## LaY2O4 (Cmcm), (023) surface
DFT (r2SCAN) results
surface energy: 0.9 J/m²

## Th3Pt3Sb4 (I-43d), (321) surface
DFT (r2SCAN) results
remark: may be polar
surface energy: 1.3 J/m²

## Ga4SnGeS2 (I-4), (121) surface
DFT (r2SCAN) results
surface energy: 0.6 J/m²

## strontium calcium hafnium oxide (SrCaHf<sub>2</sub>O<sub>6</sub>) (R3), (02-21) surface plane
r²SCAN+rVV10 results
surface energy: 1.7 J/m²